We ran r2SCAN+rVV10 on the etch step (*N)2(*NH)SiF + HF(g) + H2O(g) → (*N)2SiF2···*NH2 + H2O(g) (HF adding across the Si-N back bond (to *NH), with H2O as the proton's relay; biaxially strained by -4%) on β-Si$_3$N$_4$(0001) with NH$_2$ and NH coverages of 6.0 and 6.0 nm⁻² (1.38 nm² surface cell) and found that its zero-point correction to the co-adsorption energy of both molecules before reaction is 0.14 eV.